First-principles data

[(RPA+rSE)@PBEsol//r2SCAN+rVV10] reconstructed clean β-Si₃N₄(0001) surface after adsorption of 0.7 HF molecules per nm², reaction HF(g) → HF(surface, split or whole), cell area 1.50 nm² (remark: not checked against measurements; its edge-sharing tetrahedra may be unusually reactive): mean reaction energy (from zero up to this coverage) = -4.14 eV
[RPBE//r2SCAN+rVV10] initially clean Rh(111) after adsorption of 24.1 H atoms per nm², reaction H(g) → H(surface), cell area 0.75 nm² (remark: r2SCAN+rVV10 missed its lab check; a rebuilt layer, which a real surface needn't reach; r2SCAN+rVV10's magnetism here may be an artefact): mean reaction energy (from zero up to this coverage) = -2.40 eV
[rev-vdW-DF2//r2SCAN+rVV10] initially bare ZrN(100), after adsorbing 19.1 S per nm², reaction 1/2 S2(g) → S(surface), 0.84 nm² cell (remark: not checked against measurements; a rebuilt layer, which a real surface needn't reach; the slab may be too thin): mean reaction energy (from zero up to this coverage) = -1.26 eV, mean reaction energy (from 14.3 per nm² up to this coverage) = -0.54 eV
[r2SCAN+rVV10] 7.5 H/nm² adsorbed on the initially bare 4H-SiC (112̄0) surface, reaction 1/2 H2(g) → H(surface), cell area 1.07 nm² (remark: this method missed its lab check on metals): mean reaction energy (from zero up to this coverage) = -1.29 eV, mean reaction energy (from 3.7 per nm² up to this coverage) = -1.30 eV
[HSE06//r2SCAN+rVV10] Ge(111)–H (one H per surface Ge) after uptake of 21.7 O per nm², reaction H2O(g) → O(surface) + H2(g), cell area 1.25 nm² (remark: r2SCAN+rVV10 missed its lab check on metals; a rebuilt layer, which a real surface needn't reach): mean reaction energy (from zero up to this coverage) = 0.13 eV
[RPBE//r2SCAN+rVV10] GeO₂(110) (rutile, initially clean) + 0.9 HCl(ads) per nm², reaction HCl(g) → HCl(surface, split or whole), cell area 1.07 nm² (remark: not checked against measurements; sensitive to the slab's thickness): mean reaction energy (from zero up to this coverage) = -0.93 eV
[rev-vdW-DF2//r2SCAN+rVV10] initially bare Nb(110), after adsorbing 13.0 I per nm², reaction I(g) → I(surface), 0.92 nm² cell (remark: r2SCAN+rVV10 missed its lab check; a rebuilt layer, which a real surface needn't reach): mean reaction energy (from zero up to this coverage) = -2.70 eV
[r2SCAN+rVV10] GaN (101̄0) slab with every top Ga bonded to one OH and every top N to one H, after swapping 2.0 OH/nm² for Cl, reaction OH(surface) + 1/2 Cl2(g) → Cl(surface) + 1/2 O2(g) + 1/2 H2(g), cell area 0.99 nm² (remark: not checked against measurements): mean reaction energy (from zero up to this coverage) = 0.97 eV
[HSE06//r2SCAN+rVV10] Si(100)-(2×1):Br (one Br on each dimer atom) with 5.1 Br per nm² replaced by F, reaction Br(surface) + HF(g) → F(surface) + HBr(g), cell area 1.18 nm² (remark: r2SCAN+rVV10 missed its lab check on metals): mean reaction energy (from zero up to this coverage) = -0.18 eV, mean reaction energy (from 3.4 per nm² up to this coverage) = -0.12 eV
[r2SCAN+rVV10] initially bare Ag(100), after adsorbing 12.0 F per nm², reaction F(g) → F(surface), 1.33 nm² cell (remark: this method missed its lab check; a rebuilt layer, which a real surface needn't reach): mean reaction energy (from zero up to this coverage) = -3.58 eV
[rev-vdW-DF2//r2SCAN+rVV10] CoSi₂(111) (Si/Co/Si trilayer termination) + 3.6 Br/nm² (adsorbed on the bare surface), reaction 1/2 Br2(g) → Br(surface), cell area 1.10 nm² (remark: not checked against measurements): mean reaction energy (from zero up to this coverage) = -1.63 eV, mean reaction energy (from 0.9 per nm² up to this coverage) = -1.63 eV
[r2SCAN+rVV10] α-quartz SiO₂(0001), F coverage 9.7 nm⁻², following replacement of 4.2 O nm⁻² with 2 F per replaced O, reaction O(surface) + F2(g) → 2 F(surface) + 1/2 O2(g), cell area 1.44 nm² (remark: not checked against measurements): mean reaction energy (from zero up to this coverage) = -3.99 eV
[rev-vdW-DF2//r2SCAN+rVV10] initially bare tetragonal SrTiO3(001), SrO-ended, after replacing 0.8 O per nm² by 2 Br each, reaction O(surface) + Br2(g) → 2 Br(surface) + 1/2 O2(g), 1.21 nm² cell (remark: not checked against measurements): mean reaction energy (from zero up to this coverage) = -2.06 eV
[RPBE//r2SCAN+rVV10] initially clean Ta(110) after adsorption of 1.1 Cl atoms per nm², reaction HCl(g) → Cl(surface) + 1/2 H2(g), cell area 0.92 nm² (remark: r2SCAN+rVV10 missed its lab check): mean reaction energy (from zero up to this coverage) = -1.99 eV
[r2SCAN+rVV10] initially bare Au(100), after adsorbing 8.9 F per nm², reaction F(g) → F(surface), 1.34 nm² cell (remark: this method missed its lab check; a rebuilt layer, which a real surface needn't reach): mean reaction energy (from zero up to this coverage) = -2.85 eV
[rev-vdW-DF2//r2SCAN+rVV10] initially clean W(110) after adsorption of 4.7 N atoms per nm², reaction 1/2 N2(g) → N(surface), cell area 0.85 nm² (remark: r2SCAN+rVV10 missed its lab check): mean reaction energy (from zero up to this coverage) = -1.98 eV, mean reaction energy (from 3.5 per nm² up to this coverage) = -1.73 eV
[r2SCAN+rVV10] initially bare α-MoO3(010), after adsorbing 7.0 HCl per nm², reaction HCl(g) → HCl(surface, split or whole), 1.29 nm² cell (remark: not checked against measurements; a rebuilt layer, which a real surface needn't reach; the slab may be too thin): mean reaction energy (from zero up to this coverage) = -0.42 eV, mean reaction energy (from 5.4 per nm² up to this coverage) = -0.70 eV
[RPBE//r2SCAN+rVV10] rearranged form of bare C54-TiSi2(001), after adsorbing 5.1 I per nm², reaction I(g) → I(surface), 1.57 nm² cell (remark: not checked against measurements; a rebuilt layer, which a real surface needn't reach): mean reaction energy (from zero up to this coverage) = -2.51 eV
[r2SCAN+rVV10] initially bare rutile SnO2(110), after adsorbing 1.6 H per nm², reaction H(g) → H(surface), 1.29 nm² cell (remark: not checked against measurements; electrons probably enter the slab's conduction band, so it's sensitive to the cell and method; sensitive to the slab's thickness): mean reaction energy (from zero up to this coverage) = -3.42 eV
[rev-vdW-DF2//r2SCAN+rVV10] initially unpassivated TiN(100) with sulfur adsorbed to an areal density of 5.6 atoms/nm², reaction 1/2 S2(g) → S(surface), cell area 0.71 nm² (remark: not checked against measurements; a rebuilt layer, which a real surface needn't reach): mean reaction energy (from zero up to this coverage) = -1.30 eV, mean reaction energy (from 2.8 per nm² up to this coverage) = -1.26 eV
[HSE06//r2SCAN+rVV10] diamond(111), with one H on each top C atom, after adsorbing 1.1 HCl per nm², reaction HCl(g) → HCl(surface, split or whole), cell area 0.88 nm² (remark: r2SCAN+rVV10 missed its lab check on metals; a rebuilt layer, which a real surface needn't reach): mean reaction energy (from zero up to this coverage) = 3.17 eV
[r2SCAN+rVV10] initially bare α-Al2O3(1-102), after replacing 4.1 O per nm² by 2 Cl each, reaction O(surface) + 2 HCl(g) → 2 Cl(surface) + H2O(g), 1.22 nm² cell (remark: not checked against measurements; a rebuilt layer, which a real surface needn't reach): mean reaction energy (from zero up to this coverage) = -1.17 eV, mean reaction energy (from 1.6 per nm² up to this coverage) = -1.10 eV
[HSE06//r2SCAN+rVV10] initially clean m-ZrO₂(001) after O → 2 F exchange at 0.9 O/nm² (rearranged structure), reaction O(surface) + 2 HF(g) → 2 F(surface) + H2O(g), cell area 1.07 nm² (remark: not checked against measurements; a rebuilt layer, which a real surface needn't reach): mean reaction energy (from zero up to this coverage) = -2.70 eV
[r2SCAN+rVV10] initially bare Si₀.₅Ge₀.₅(100)-p(2×2) with buckled dimers after adsorption of 0.8 O per nm², reaction H2O(g) → O(surface) + H2(g), cell area 1.23 nm² (remark: this method missed its lab check on metals; a rebuilt layer, which a real surface needn't reach; one random arrangement of the alloy): mean reaction energy (from zero up to this coverage) = -1.35 eV
[r2SCAN+rVV10] initially clean Ru(101̄0) after adsorption of 17.4 S atoms per nm², reaction 1/2 S2(g) → S(surface), cell area 0.92 nm² (remark: this method missed its lab check; a rebuilt layer, which a real surface needn't reach; r2SCAN+rVV10's magnetism here may be an artefact): mean reaction energy (from zero up to this coverage) = -2.07 eV, mean reaction energy (from 13.1 per nm² up to this coverage) = -0.82 eV